First-principles data

When a substitutional Ag impurity at the Nb site (12-fold site) in Nb3B4 (C2/m) (on 1 of 15 sublattice sites) is calculated with DFT (PBEsol), the substitutional energy is 4.93 eV.
When a substitutional Se impurity at the F site (site 2 of 3) in BaBOF3 (P21/c) (on 1 of 24 sublattice sites) is calculated with r2SCAN meta-GGA (remark: doubtful: the cell isn't fully relaxed), the total magnetic moment per cell is 1 μ_B and the largest local spin magnetic moment μ_spin is 0.744 μ_B.
When the (11-20) SrCuO6I surface (P312) (thickness t = 5.1 Å) is calculated with r2SCAN+D4, the calculated minimum direct band gap is 0.840 eV.
When a slab model of the (110) surface of MgPdAuZn (approximately 13 Å thick, with Cu on the outermost Au sites) is calculated with HSE06 hybrid DFT, the DOS within ~0.2 eV of EF is 0.331 states/eV per atom.
We ran PET-OMat-S (machine-learned potential) on the (10-10) surface of LaVN2 (P3121) (11.2 Å film) and found that its surface energy per unit area is 1.25 J/m^2.
We ran DFT (PBEsol) on the (110) Au3Sn2Sb2 surface (C2/m) (thickness t = 12.1 Å) and found that its average nearest-neighbor distance is 2.725 angstrom, its slab thickness between the outermost nuclei is 10.76 angstrom and its closest atom–atom distance is 2.658 angstrom.
When a slab model of the (110) surface of IrRh4 (roughly 8 Å in thickness, a {210} face of the cubic parent, outermost rhodium substituted with copper) is calculated with DFT (PBEsol), the average nearest-neighbor distance is 2.561 angstrom, the separation of the outermost nuclei along the surface normal is 7.207 angstrom and the substituent–host nearest-neighbor distance in the film is 2.520 angstrom.
When Mg5Pd (P31m) is calculated with HSE06 hybrid DFT, the DOS within ~0.4 eV of EF is 0.329 states/eV per atom.
We ran PET-OMAD-S (machine-learned potential) on neutral Ti on the Zn site in Ti2Rh9Zn (P4/mmm) (48-site supercell, all Δμ = 0 relative to the elemental phases) and found that its E_form is -2.07 eV.
When a substitutional Sn impurity at the As site (4-fold site) in Ba3PAs (Cmmm) (on 1 of 6 sublattice sites) is calculated with DFT (PBEsol) (remark: doubtful: it relaxed to a cell whose proportions differ from the given one's by over 8%), the substitutional energy is 1.41 eV.
When a neutral Te vacancy (site 3 of 3) in Pd3AuTe8 (C2/m) (calculated in a cell of 36 atoms) is calculated with HSE06 hybrid DFT, the DOS within ~0.4 eV of EF is 0.404 states/eV per atom.
When Na3LiS4 (C222) is calculated with MACE-MPA-0 (machine-learned potential), the E_f is -0.82 eV per atom.